Simulation summary

HSE06 ΔSCF on r2SCAN geometries gives an O atom (neighbours Ga at 1.83 Å (which has 4 O), Zn at 1.91 Å (4 O), In at 2.13 Å (5 O); 3.3 Å from the defect) at an O vacancy holding one H (charge -1; as H on metal; the missing O was bonded to 1 Ga and 2 Zn; nearest metals Ga at 1.6 Å, Zn at 2.4 Å, Zn at 2.8 Å, Zn at 3.3 Å and Ga at 3.3 Å) in InGaZnO$_4$ in a low-density amorphous state at 5.53 g/cm³ (remark: not checked against measurements; a learned potential made the glass; metals trap two of the electrons, and in HSE06 such forms are almost never as stable as charge +1; without the cell's charged background, about 0.2 eV higher per unit of positive charge) a core-level O 1s binding-energy shift (relative to its element's mean in the defect-free film) of -0.54 eV.